Simulation summary

Crystal	Symmetry	System	Theory	Remark	Result
Na2TiF6	P-31m	S substituting for F, 1 in 18	DFT-HSE06	-	computed largest E_g near the Fermi energy 2.201 eV; computed energy gap between occupied and unoccupied states 2.201 eV; net spin magnetic moment per cell 1 μB; highest spin moment of any atom 0.665 μB
Y₂CdGe₂	P4/mbm	Ga at the Ge position (GaGe), site fraction 1/12	DFT-r2SCAN	-	a 7.295 angstrom; lattice constant c 4.210 angstrom; average distance from the impurity site to its closest neighbour 2.508 angstrom; lattice volume change on a per-atom basis 0.171 %
Pd3Ag2Sb	P2/m	-	DFT-PBEsol	-	density of states N(E) averaged over approximately E_F ± 0.4 eV 0.392 states/eV per atom
Mo₂Ru₄CuAl	R-3m	-	DFT-r2SCAN	-	formation energy per atom -0.18 eV atom⁻¹
Sr₂CaNbO₆	P2₁/c	neutral Sr antisite on the Ca site (SrCa), cell size N_atoms = 40	DFT-PBEsol	-	density of states N(E) averaged over approximately E_F ± 0.4 eV 0.952 states/eV per atom
Au₅Ag	Amm2	neutral H interstitial (Hᵢ), cell size N_atoms = 36	DFT-r2SCAN	-	density of states N(E) averaged over approximately E_F ± 0.4 eV 0.271 states/eV per atom
CaPt₄Ga₆	P-6m2	Al at the Ga position (AlGa) (5-fold site), site fraction 1/18	DFT-r2SCAN	-	a 7.417 angstrom; lattice constant c 3.928 angstrom; average nearest-neighbor distance at the 5-coordinate dopant site 2.578 angstrom; lattice volume change on a per-atom basis -0.150 %
ordered Mg₀.₅Zn₁.₅RhSi	P3m1	neutral vacant Zn site (VZn) (next to 4 Rh, 3 Si and 4 Zn), cell size N_atoms = 32	DFT-PBEsol	-	density of states N(E) averaged over approximately E_F ± 0.4 eV 0.323 states/eV per atom
Ruddlesden-Popper Sr3Fe2O6	I4/mmm	-	DFT-PBEsol	not the ground state	magnetic moment 0.76 μB per atom
HfGe2BiO8	I-4m2	(100) surface, 3.4 Å film	DFT-r2SCAN	-	computed electronic band gap 0.00 eV
CaMg₄Au₂	P4₂/mnm	neutral Mg antisite on the Au site (MgAu), cell size N_atoms = 28	DFT-HSE06	-	density of states N(E) averaged over approximately E_F ± 0.4 eV 0.353 states/eV per atom
Hf5CuSb3	P63/mcm	-	MS-B86bl	-	density of states N(E) averaged over approximately E_F ± 0.4 eV 0.546 states/eV per atom
A15 Ta₃Sn	-	Cd at the Sn position (CdSn), site fraction 1/8	optB88-vdW	-	density of states N(E) averaged over approximately E_F ± 0.4 eV 1.058 states/eV per atom
La₂CrGa₆(110)	Fm-3m	9.4 Å thick film	DFT-r2SCAN	not the ground state	workfunction 4.00 eV
Y₄AsTe₃(100)	I4/mmm	15.0 Å thick film	N12	doubtful: it includes the strain energy of another functional's geometry	surface formation energy 0.38 J/m²
Ba₂Pt₂Al	R-3m	-	DFT-PBEsol	-	formation energy per atom -0.76 eV atom⁻¹
La3Fe2Sn7	P2/m	Ca substituting for La (next to 4 Fe and 10 Sn), 1 in 6	PBEsol+DMFT	-	max. long-lived d moment (PM state) 0.737 μB; maximum equal-time d-shell moment 1.855 μB
MgCd₃Zn₂S₆	-	(10-10)-cut slab, ~12 Å slab cut parallel to {11-20} of the hexagonal parent structure, with Te occupying the outermost S sites	WC	-	computed lowest direct band-gap energy E_dir 2.066 eV
TaW2MoP4	P3m1	Hf substituting for W (site 1 of 2), 1 in 8	DFT-HSE06	-	density of states N(E) averaged over approximately E_F ± 0.4 eV 0.314 states/eV per atom
Fe₃Pt₆MnNi₂	C2/m	-	DFT-PBEsol	not the ground state	magnetic moment 1.34 μB per atom
Li6P2Te3Se5	P1	-	DFT-r2SCAN	-	formation energy per atom -0.78 eV atom⁻¹
Sc2Ge	P4/nmm	-	r2SCAN+rVV10	-	average volume per atom 20.4 A^3/atom
Pb₅SnSeS₅	Pm	-	DFT-HSE06	-	mass density 7.185 g/cc; average nearest-neighbor distance ⟨d_NN⟩ 2.869 angstrom; a 7.354 angstrom; lattice parameter b 4.223 angstrom; lattice constant c 10.38 angstrom; β (conventional cell) 90.33 deg
Ag₇AuSn	Imm2	-	SevenNet-l3i5 (machine-learned potential)	-	average volume per atom 18.7 A^3/atom
Co2AlGe2	P-3m1	(0001) surface, 14.1 Å film	PET-OMat-S (machine-learned potential)	-	surface formation energy 0.96 J/m²
InCu3O2	Pccm	neutral Cu-on-In antisite, 24-atom cell, from the pure elements	MACE-MPA-0 (machine-learned potential)	-	formation energy E_f 0.92 eV
OsGa2	Fddd	neutral Ga vacancy, 36-atom cell	DFT-HSE06	-	computed largest E_g near the Fermi energy 0.927 eV; computed energy gap between occupied and unoccupied states 0.000 eV
TiPt	-	(110)-cut slab, about 8 Å thick, with palladium in place of the outermost platinum	DFT-r2SCAN	-	workfunction 4.19 eV
Zn₇S₄Se₃	R3	neutral Se antisite on the S site (SeS) (site 1 of 2), cell size N_atoms = 28	DFT-r2SCAN	-	computed largest E_g near the Fermi energy 2.273 eV; computed energy gap between occupied and unoccupied states 2.273 eV
ScMnSi	P4/nmm	-	DFT-HSE06	doubtful: it includes the strain energy of another functional's geometry	formation energy per atom -0.42 eV atom⁻¹
Zr2Sb	I4/mmm	(100) surface, 6.1 Å film	DFT-HSE06	-	density of states N(E) averaged over approximately E_F ± 0.2 eV 1.028 states/eV per atom
In₂Ga₂Al₃N₇	Cm	-	DFT-HSE06	-	computed electronic band gap 2.60 eV